bare Cu(111), reaction AlMe2(OiPr) → AlMe2* + OiPr* (AlMe2(OiPr) = isopropoxodimethylaluminium), 0.88 nm² cell
functional: r²SCAN+rVV10
q_Bader of the reacting Cu atom at the transition state: 0.04 e
q_Bader of the reacting Al atom at the transition state: 2.09 e
q_Bader of the reacting O atom at the transition state: -1.16 e

model native oxide of Cu: Cu₂O(100), bridging OH coverage 5.6 per nm², reaction Ru(EtCp)2 → C14H17Ru* + H* (by C-H scission, and then H2O leaves to the gas; Ru(EtCp)2 = bis(ethylcyclopentadienyl)ruthenium) at a full inhibitor layer of (dimethylamino)trimethylsilane (bound by SiMe3(NMe2) + H* → SiC3H9* + C2H7N; 2.8 per nm²), in-plane cell area 1.43 nm²
functional: r²SCAN+rVV10
remark: a surface atom is drawn up, over an unknown barrier; an unconfirmed saddle
q_Bader of the reacting Cu atom at the transition state: 0.60 e
q_Bader of the reacting O atom at the transition state: -1.22 e
q_Bader of the reacting C atom at the transition state: -0.38 e
q_Bader of the reacting H atom at the transition state: 0.34 e